DFT results

| Formula | Case | Theory | Remark | Result |
|---|---|---|---|---|
| Si(100)-(2×1), with one Cl on each dimer atom | etch step Cl(g) → Cl (on its neighbour Si), with none of the surface's bonds parted (the first reaction of Cl• near the Si-Si back bond of (*Si)2(*SiCl)SiCl; doped with As; As in place of a subsurface Si, two bonds from the site), 1.18 nm² cell | HSE06-D3(BJ)//r2SCAN+rVV10 | this method missed its lab check on barriers; a lower path may exist; another bond may react more easily; semilocal DFT tends to lower or remove radicals' barriers; the etchant has already bound at the start; the product is barely a minimum; the saddle covers only part of the step; the saddle may be that of another motion | activation energy of the reverse reaction 0.02 eV |
| Si dangling bond with two Si and one O back bonds near the Si(001)/Al2O3 interface | 0.6 Å into the Si from interface 2, the lower (001) face of Si against Al2O3, total charge 0, reaction: Si• + HF → Si-F + H | LC-ωPBE | one path at one site in one model; the released atom ends up bonded, not free; an end point may not be fully relaxed; more than one step, with one saddle converged; not checked against measurements | reverse reaction barrier 2.03 eV |
| an O vacancy near the interface of HfO2 on Si(001) | 1.1 Å into the amorphous HfO2 from interface 1, the upper (001) face of Si against HfO2, total charge 0, reaction: the O vacancy + H2 → 2 H on its cations | HISS | one path at one site in one model; the bonds that change differ from those named; an end point may not be fully relaxed; more than one step, with one saddle converged; the path dips below its end; not checked against measurements | reverse reaction barrier 1.16 eV |
| amorphous Ta2O5 with 4.7 OH per nm² | reaction O-H* + O-Zr(C5H5)(NMe2)2* → (O)2Zr(C5H5)(NMe2)* + HNMe2 (later ligand exchange; following O-H* + ZrCp(NMe2)3 → O-Zr(C5H5)(NMe2)2* + HNMe2; the grafted Zr is bonded to one O of the surface; one surface proton has also moved), 1.27 nm² cell | RPBE//r2SCAN+rVV10 | r2SCAN+rVV10 missed its lab check on barriers; a higher saddle may lie on the way; one patch of a glass that a learned potential made; the forward barrier counts from a state in which a bond has already changed; the saddle covers only a later part of the step; the saddle covers only part of the step; the saddle may be that of another motion; the starting surface has a lower form | reverse reaction barrier relative to the adsorbed product state 0.07 eV |
| GaN(0001) with 0.75 ML Cl (relative to top-layer Ga) | etch step *GaCl + HF(g) → *GaCl-F + H (on 1 N) (HF splitting its H-F bond), initial bond lengths at one Ga site: Ga–N 1.94, 1.95, 1.97 Å, Ga–Cl 2.17 Å, cell area 1.05 nm² | ωB97M-V//r2SCAN+rVV10 | not checked against measurements; a barrierless path may exist; a higher saddle may lie on the way; the polar slab has an unscreened field; the saddle covers only a later part of the step; the saddle covers only part of the step | activation energy of the reverse reaction 0.66 eV |
| vacant O site near the interface of SiO2 on the (001) surface of Si0.5Ge0.5 strained to Si | 5.7 Å into the amorphous SiO2 from interface 1, total charge 0, reaction: Si-Si + HF → Si-F + H-Si | r²SCAN | one path at one site in one model; not checked against measurements | reverse reaction barrier 3.76 eV |
| a Si dangling bond (backed by two C and one O) near the interface of SiO2 on 3C-SiC(001) | 0.8 Å into the 3C-SiC from interface 1, total charge 0, reaction: Si• + H2 → Si-H + H | r²SCAN | one path at one site in one model; the products have a lower arrangement; the same calculation in HSE06 missed its lab check | reverse reaction barrier 0.04 eV |
| (110)-oriented GaP surface, otherwise free of adsorbates | reaction H* + H* → H2(g) (recombinative desorption) at two top atoms that face each other across a trough (Ga-H and P-H), simulation box cross-sectional area: 1.25 nm2 | HSE06-D3(BJ)//r2SCAN+rVV10 | r2SCAN+rVV10 missed its lab check on barriers; a state may be no true minimum | reverse barrier height measured from the adsorbed product state 0.83 eV |